DFT results

r2SCAN+U gives MnSbO4 [P2_1/c] a crystallographic density Dx of 5.92 g/cc.

r²SCAN predicts that KSmGeSe4 [P21] has a crystallographic density Dx of 4.64 g/cc and an energy relative to the most stable decomposition products of -24 meV atom⁻¹. Experimentally, KSmGeSe4 (monoclinic) has a density of 4.76 g/cm³ (X-ray density).

r²SCAN predicts that Ru2HfGe [Fm-3m] has a crystallographic density Dx of 12.54 g/cc, an energy relative to the most stable decomposition products of -83 meV atom⁻¹ and a cohesive energy per atom of 6.40 eV per atom.

r2SCAN+rVV10 predicts that K2AuAs [P-3m1] has a crystallographic density Dx of 4.97 g/cc, an energy relative to the most stable decomposition products of 65 meV atom⁻¹ and a cohesive energy per atom of 2.72 eV per atom.